Simulation summary

[DFT-PBEsol] cation–anion codoped Pca2₁ ZrO2 (V on 6.25% of cation sites, N on 3.12% of anion sites), 0 GPa, Zr30V2O62N2 quasirandom supercell, single configuration: mean static permittivity (at fixed strain) = 28.5, static permittivity along the long axis a (at fixed strain) = 23.9, static permittivity along b (at fixed strain) = 30.6, static permittivity along the polar axis c (at fixed strain) = 30.9
[B3LYP-D4/C-PCM] first transition state in the aqueous cleavage of the Si-C bond of SiF3-CH2SiH3 (a cluster model of SiC or SiCO) by F⁻ with NH4⁺, 3 further explicit waters, etchant at 1 mol/L, its parts already together, associative path; at this point: Si-F forms and Si-O forms: Si-C distance (bond to the leaving group) = 1.855 Å, magnitude of the imaginary frequency = 84 cm-1
[DFT-r2SCAN] ZnTe:Br (F-43m, N_Br = 2.8×10²⁰ cm⁻³, 1.56% of Te sites), periodic impurity array (q = 0), undoped r2SCAN+rVV10 latt. params., w/o SOC (remark: not checked against measurements; the Fermi level is uncertain; the sampled k-points may miss some valleys): Fermi level above the conduction band edge = 0.583 eV
[LAK on r²SCAN geometries] amorphous In-Zn oxide (In:Zn = 2:1), Zn atom (neighbours O at 1.90, 2.03 and 2.06 Å; H at 1.70 Å; nearest metal Zn at 2.83 Å; 1.7 Å from the defect) at two interstitial H from a split H2 (charge 0; as one H on metal and a hydroxyl; the metals nearest to either H are Zn at 1.7 Å, In at 2.1 Å, In at 2.6 Å, In at 2.8 Å and In at 2.9 Å) (remark: such values missed their lab check; a learned potential made the glass): quadrupole coupling C_Q of ⁶⁷Zn = -22.2 MHz, field-gradient asymmetry η = 0.32
[DFT-HSE06] interstitial O near the interface of Si2N2O on Si(001), 4.4 Å into the amorphous Si2N2O from interface 1, bonded to 2 Si at charge 0, bonded to 3 Si at charge -2, Fermi level at the VBM of Si, against O2 molecules (remark: one site in one model; not checked against measurements): formation energy (charge -1) = 0.89 eV
[HISS] alpha-quartz SiO2, substitutional S impurity at the O site paired with a substitutional Zr impurity at the Si site, net magnetization 1 μB (q = +3), 0 μB (q = +2), metastable geometry for q = +2 (remark: it has rearranged away from the named sites; an unsure charge correction; one vibration describes it poorly; such barriers missed their lab check, and real ones can be far lower): classical capture barrier from the configuration-coordinate curves (hole capture at charge +2) = 0.02 eV, Marcus capture barrier (hole capture at charge +2) = 0.00 eV
[PBEsol ΔSCF on r²SCAN+rVV10 geometries] bare MgO(100), O atom (bonded to H and C, and to Mg of the surface; donating an H bond to O) of intact adsorbed hexafluoroacetylacetone (enol), coverage 0.71 per nm² (remark: not checked against measurements; at best metastable, as a reacted form is lower; a bond of the surface opens): core-level O 1s binding-energy shift (relative to O bonded to H and C in gaseous Hhfac) = -3.45 eV
[DFT-r2SCAN] amorphous In-Ga-Zn-O (In:Ga:Zn = 1:3:2), Ga atom (neighbours O at 1.78, 1.82, 1.87 and 1.95 Å; nearest metal Ga at 2.75 Å; 2.37 Å from the defect) at an O vacancy (charge +2; the missing O was bonded to 1 In and 2 Ga; nearest metals Ga at 2.4 Å, In at 2.5 Å, Ga at 2.5 Å, Zn at 2.9 Å and Zn at 3.3 Å) (remark: such values missed their lab check; a learned potential made the glass): quadrupole coupling C_Q of ⁷¹Ga = 29.2 MHz, field-gradient asymmetry η = 0.81
[HSE06+D3(BJ)//r²SCAN+rVV10] rhenium cluster (n = 4) on a monolayer WS2 support, no chemical reaction with the support (remark: the same calculation in r2SCAN+rVV10 missed its lab check; rests on an intact structure that is metastable against reacting with the surface): energy of the heaped or upright form less the flat-lying form = -1.00 eV
[TASK on r²SCAN+rVV10 geometries] polar Pca2_1 ZrO2(111) slab between the (0001) faces of two ruthenium electrodes shorted together, 6 cation planes thick, hcp Ru strained to fit the film, abrupt single-domain model, polarization counted from cubic fluorite, with 1/2 O added and 1/2 H added for each outermost cation at its top interface (remark: not checked against measurements; such voltages were far off in lab checks, mostly with the wrong sign): built-in voltage (top electron barrier minus bottom, at zero displacement field) = 0.36 V
[DFT-r2SCAN] amorphous gallium-zinc oxide (5:1 Ga:Zn), O atom (bonded to 3 Ga; 3.89 Å from the defect) at interstitial H (charge -1; as a hydroxyl; nearest metals Ga at 2.4 Å, Ga at 2.6 Å, Ga at 2.7 Å, Zn at 3.0 Å and Ga at 3.2 Å) (remark: such values missed their lab check; a learned potential made the glass; metals trap two of the electrons): quadrupole coupling C_Q of ¹⁷O = 4.85 MHz, field-gradient asymmetry η = 0.28
[PBE0-D3(BJ)/SMD//B3LYP-D4] hydrolytic cleavage of the aluminum–phosphorus bond of the AlP model compound AlCl2(H2O)-PH2 by H3O⁺ in aqueous acid, 3 extra explicit H2O, [etchant] = 1 M, hydrolysis pathway (remark: this method missed its lab check; includes the metal's uptake of water; the metal may hold too few waters): Gibbs energy of the reactant complex relative to the separated reactants (25 °C) = 10.4 kJ/mol, Gibbs energy of the first transition state relative to the separated reactants (H transfer, 25 °C) = 27.1 kJ/mol, Gibbs energy of the intermediate relative to the separated reactants (with the bond whole and no new group other than water on the metal, 25 °C) = -59.6 kJ/mol, Gibbs energy of the product complex relative to the separated reactants (25 °C) = -74.6 kJ/mol
[ωB97M-V/SMD//B3LYP-D4] TS2 for cleavage of the In–P bond of the InP model cluster In(OH)2(H2O)-PH2 by HF in water, 6 further explicit waters, etchant at 1 mol/L, a path on which the metal first binds the new group; at this point: In-F forms and In-O breaks: In-P Wiberg bond order (bond to the leaving group) = 0.41, intrinsic atomic orbital charge on the central In = 1.45 e, intrinsic atomic orbital charge on the leaving P = 0.20 e, In-F Wiberg bond order (forming bond) = 0.14
[optB88-vdW//rev-vdW-DF2] reaction 19/2 TiSi(s) + TiCpCl3(g) → 19/4 TiSi2(s) + 5 TiC(s) + 3/4 TiCl4(g) + 5/2 H2(g) (remark: this method missed its lab check, putting depositions too far uphill): electronic reaction energy = -2.19 eV, reaction free energy with each gas at 1 bar (200 °C) = -4.09 eV, reaction free energy with each gas at 1 bar (300 °C) = -4.34 eV, reaction free energy with each gas at 1 bar (400 °C) = -4.60 eV
[HSE06 on r²SCAN geometries] amorphous In-Ga-Zn-O (In:Ga:Zn = 2:3:1), O atom (bonded to 1 In and 2 Ga at 1.82 to 2.17 Å), no defects, quench #8 (remark: such values missed their lab check; a learned potential made the glass): quadrupole coupling C_Q of ¹⁷O = 5.03 MHz
[DFT-r2SCAN] amorphous In-Ga-Zn-O (In:Ga:Zn = 1:1:2), In atom (neighbours O at 2.07, 2.17, 2.40, 2.42 and 2.55 Å; H at 1.73 Å; nearest metal Zn at 3.21 Å; 1.73 Å from the defect) at an O vacancy holding two H (charge 0; as two H on metals; the missing O was bonded to 2 In and 2 Zn; nearest metals Zn at 1.8 Å, In at 2.2 Å, In at 2.4 Å, Zn at 2.6 Å and Ga at 3.3 Å) (remark: such values missed their lab check, which had only other elements; a learned potential made the glass): quadrupole coupling C_Q of ¹¹⁵In = -506 MHz, field-gradient asymmetry η = 0.47
[rev-vdW-DF2] atomic N on the stepped Ru(10-15) surface, the most weakly bound atom of an adsorbed layer of 4.9 N atoms/nm² (5 per cell), with the others left on the surface, most stable site: height of N above the clean surface's top atoms = 0.54 Å, distance from N to the nearest Ru = 1.91 Å, distance from N to the nearest other N of the layer = 4.63 Å, Bader charge of N = -0.82 e
[DFT-r2SCAN] IrSi (Pnma), cleavage along the (100) plane, MnP-type, b < a < c, cleaved between atomic layers 0.76 Å apart, both faces Si-terminated: rigid separation energy (at a rigid opening of 1.05 Å) = 3.675 J/m², rigid separation energy (at a rigid opening of 1.4 Å) = 4.543 J/m², rigid separation energy (at a rigid opening of 1.9 Å) = 5.193 J/m², rigid separation energy (at a rigid opening of 2.6 Å) = 5.531 J/m², rigid separation energy (at a rigid opening of 3.6 Å) = 5.678 J/m², rigid separation energy (rigidly separated, far apart) = 5.729 J/m²
[HSE06 on r²SCAN geometries] amorphous indium-zinc oxide (1:5 In:Zn), O atom (bonded to 4 Zn at 1.91 to 2.03 Å), no defects, quench #4 (remark: such values missed their lab check; a learned potential made the glass): quadrupole coupling C_Q of ¹⁷O = 2.76 MHz
[LAK on r²SCAN geometries] amorphous indium-zinc oxide (5:1 In:Zn), O atom (bonded to 3 In and 1 Zn; 3.02 Å from the defect) at an O vacancy holding one H (charge -1; as H on metal; the missing O was bonded to 3 In; nearest metals In at 1.8 Å, In at 2.1 Å, In at 2.4 Å, In at 3.4 Å and In at 3.6 Å) (remark: such values missed their lab check; a learned potential made the glass; it may ionize in a larger cell; metals trap two of the electrons, and in HSE06 such forms are almost never as stable as charge +1): quadrupole coupling C_Q of ¹⁷O = 1.14 MHz
[r²SCAN+rVV10] hexagonal La2O3(0001) hydroxylated to 10.0 OH groups/nm², surface O atom (bonded to H and 2 La, and to Hf of the adsorbate; level with the adsorbate-free surface's top heavy atom) beside the adsorbed product of the step O-Hf(NMe2)3* + H2O → O-Hf(NMe2)2(OH)* + HNMe2 (earlier: Hf(NMe2)4 binds at O-H and loses NMe2 as HNMe2), areal coverage of 0.83 per square nanometer (remark: one of several forms of this termination; the surface is metastable, as it has a lower form; the product may have lower forms): bond length O-H = 0.96 Å, shortest bond length O-La = 2.55 Å, longest bond length O-La = 2.57 Å, bond length O-Hf (to the adsorbate) = 2.21 Å
[HSE06 on r²SCAN geometries] melt-quenched amorphous InGaZnO4 (quench rate 3 K/ps), Zn atom (bonded to 4 O; 2.67 Å from the defect) at an O vacancy with one H 4.4 Å away (charge +1; as H on metal; the missing O was bonded to 2 Ga and 1 Zn; the metals nearest to the vacant site are Ga at 1.8 Å, Ga at 2.0 Å, Zn at 2.7 Å, Zn at 2.9 Å and Zn at 3.2 Å) (remark: such values missed their lab check; a learned potential made the glass): quadrupole coupling C_Q of ⁶⁷Zn = 31.7 MHz
[r²SCAN+rVV10 on rev-vdW-DF2 geometries] pristine Al(111), ordered monolayer of the phosphonic acid C18H39O3P (R-PO(OH)2 → RPO3H* + ½ H2, R = octadecyl), 1-molecule cell, 4.84 molecules/nm² (remark: this kind of calculation missed its lab check; such changes were mostly too negative; a thicker slab binds a little more weakly): change in work function on coating = -2.23 eV
[RPBE//rev-vdW-DF2] AlF3 on the Al-terminated (10-11) surface of Ni2Al3 (remark: the same calculation in rev-vdW-DF2 missed its lab check on binding energies): harmonic free energy of adsorption at 10 Pa (200 °C) = -0.79 eV, harmonic free energy of adsorption at 10 Pa (300 °C) = -0.53 eV, harmonic free energy of adsorption at 10 Pa (400 °C) = -0.28 eV